Simulation summary

| Crystal | System | Functional | Remark | Net Mo growth per cycle (100 °C) [atoms/nm²] | Net Mo growth per cycle (200 °C) [atoms/nm²] | Net Mo growth per cycle (300 °C) [atoms/nm²] |
|---|---|---|---|---|---|---|
| thermal ALD of Mo on Mo(110) from MoCp(CO)2(NO), then NH3, then H2 | doses: 10 Pa for 2 s then 100 Pa for 10 s then 100 Pa for 10 s, with 5 s purges | a mean-field microkinetic model on r2SCAN+rVV10//rev-vdW-DF2 (worse than guessing on published processes) | this model missed its lab check; the model has no sink for the precursor's carbon, so any that stays limits growth; no growth of Mo, with solid C favoured; that may be false, as this functional puts deposition too far uphill | 0.00 | 0.00 | 0.00 |